First-principles data

* CsAgBr2, slab cut parallel to the (100) plane, ~10 Å thick, outermost Ag replaced by Au: vdW-DF3-opt1 computed band gap Eg 2.24 eV